* Fe₃IrSi₄ (space group R3): r2SCAN states at Fermi level with spin-orbit coupling 0.47 per eV per atom, cohesive energy with spin-orbit coupling 5.21 eV/atom
* Sr₃Mg₂Au₃Sn (space group Amm2): r2SCAN states at Fermi level with spin-orbit coupling 0.58 per eV per atom
* HfPd₄Pt₄ (space group I4/mmm): r2SCAN states at Fermi level with spin-orbit coupling 1.13 per eV per atom
* LaNiIr₂ (space group R3̄m): r2SCAN states at Fermi level with spin-orbit coupling 0.66 per eV per atom, cohesive energy with spin-orbit coupling 5.89 eV/atom
* Co2Rh4Pt3 (space group C2/m): r2SCAN states at Fermi level with spin-orbit coupling 1.02 per eV per atom, cohesive energy with spin-orbit coupling 5.12 eV/atom
* La₂PdSn₈ (space group P4/mmm): r2SCAN states at Fermi level with spin-orbit coupling 0.57 per eV per atom
* HfAl₇ (space group Fm3̄m): r2SCAN states at Fermi level with spin-orbit coupling 0.50 per eV per atom, cohesive energy with spin-orbit coupling 4.04 eV/atom
* Sc₄AuGeO (space group Cmcm): r2SCAN states at Fermi level with spin-orbit coupling 0.49 per eV per atom
* Li₄Y₃PaTe₈ (space group R3̄m): r2SCAN+rVV10 states at Fermi level with spin-orbit coupling 0.41 per eV per atom
* Pd₁₄GaTe (space group Amm2): r2SCAN states at Fermi level with spin-orbit coupling 1.01 per eV per atom
* AgSn3Te4 (space group P2/c): r2SCAN+rVV10 states at Fermi level with spin-orbit coupling 0.42 per eV per atom
* Ba₂Pd₆BiTe (space group C2/m): r2SCAN+rVV10 states at Fermi level with spin-orbit coupling 0.37 per eV per atom